First-principles data

| crystal | symmetry | case | theory | remark | result |
|---|---|---|---|---|---|
| wurtzite CdSe | - | - | PBEsol | - | frequency of the highest optical mode at Γ in the computed cell 193.2 1/cm |
| monoclinic ordered Ni₂Ga₂Si₀.₅Ge₀.₅ | C2/m | - | SevenNet-0 (machine-learned potential) | - | compression modulus 134 GPa |
| tetragonal CuLaP | I4₁md | - | PBEsol | without LO-TO splitting | ω_max(Γ) 316 1/cm |
| cubic IrPS | P2₁3 | - | SevenNet-0 (machine-learned potential) | - | softest optical mode frequency at q = 0 (negative if unstable) 71.76 1/cm |
| tetragonal SnIn₂Au₂Sb | P4̄m2 | - | MACE-MPA-0 (machine-learned potential) | - | elastic stiffness constant C44 3.65 GPa; Voigt-Reuss-Hill Poisson ratio ν_VRH 0.432; isotropic aggregate VP 2.780 km/s; transverse elastic wave velocity in the polycrystal 0.961 km/s; Debye temperature derived from elastic moduli 110.1 K |
| tetragonal YLaMg | I4mm | - | BEEF-vdW | - | ΔHf -0.05 eV atom⁻¹ |
| monoclinic Sr₂N₂F | C2/c | - | vdW-DF3-opt2 | - | atomic volume 17.7 Å³/atom |
| orthorhombic PtNb | Amm2 | - | PBEsol | - | compression modulus 230 GPa |
| tetragonal YInSc₂N₄ | P4mm | - | WC | doubtful: it includes the strain energy of another functional's geometry | ΔHf -1.40 eV atom⁻¹ |
| orthorhombic AlB₂N₃ | Imm2 | -1.5% uniaxial strain along [010], other dimensions held | r2SCAN | - | E(ε) − E(0) 3.879 meV atom⁻¹; uniaxial normal stress (compression negative) -10.96 GPa |
| cubic AlCo₂Ta | Fm3̄m | -2.25% uniaxial strain along [110] | PBEsol | - | calculated E_gap 0.00 eV |
| tetragonal ordered Mg₀.₂Zn₀.₈S₀.₂Se₀.₈ | I4̄m2 | +2% uniaxial strain along [001], other dimensions held | DD-r²SCANH | - | calculated E_gap 3.09 eV |
| rhombohedral AgBa₂NaBr₆ | R3 | at 2 GPa | r2SCAN | - | ΔV/V0 -12.91 % |
| rhombohedral BiSc₂NaO₆ | R3 | at 4 GPa | revPBE0+SOC | - | calculated E_gap 4.35 eV |
| hexagonal-diamond Ge | P6₃/mmc | -1% uniaxial strain along [1-100] | M06 | - | calculated direct band gap 0.848 eV |
| monoclinic Al₄AgZnAu₄Sr₂ | C2/m | at 0.5 GPa | r2SCAN | - | unit cell dimension a 16.77 angstrom; cell parameter along the b axis 4.395 angstrom; lattice parameter c 7.609 angstrom; ρ_calc 8.264 g/cm^3; ⟨dNN⟩ 2.722 angstrom; min. Al–1NN distance 2.532 angstrom |